Computed values

Crystal & Case & Theory & Remark & Interatomic distance between the reacting hydrogen and carbon atoms at the transition state [Å] & Interatomic distance between the reacting aluminum and oxygen atoms at the transition state [Å] & Interatomic distance between the reacting oxygen and hydrogen atoms at the transition state [Å] & Interatomic distance between the reacting aluminum and carbon atoms at the transition state [Å] \\
\hline
non-crystalline SiO₂ with 4.1 surface OH groups per square nanometer & reaction O-H* + AlMe2(OiPr) → O-AlMe(OiPr)* + CH4 (AlMe2(OiPr) = isopropoxodimethylaluminium) at a full inhibitor layer of (dimethylamino)trimethylsilane (bound by SiMe3(NMe2) + H* → SiC3H9* + C2H7N; 2.8 per nm²), A = 1.45 nm² per cell & r²SCAN+rVV10 & one patch of a glass that a learned potential made; the slab has a lower form & 1.52 & 2.18 & 1.12 & 2.14 \\